An N atom (bonded to 1 H at 1.02 Å and 2 Si at 1.67 to 1.83 Å; 2.8 Å from the defect's centre; 1.1 Å into the amorphous Si3N4 from the interface) at an N vacancy (charge +1; 2.2 Å into the amorphous Si3N4 from the interface) in a stack of (111)Si/Si3N4 structure was studied in PBEsol ΔSCF on HSE06 geometries (remark: atoms' shifts narrowly missed their lab check; one small model of the interface), where its N 1s core-level shift relative to the same atom in the defect-free structure equals 1.07 eV, its N 1s core-level shift in the initial-state approximation, with respect to the same atom in the absence of the defect equals 1.25 eV and its final-state component of the N 1s CLS vs. the same atom in the defect-free cell equals -0.18 eV.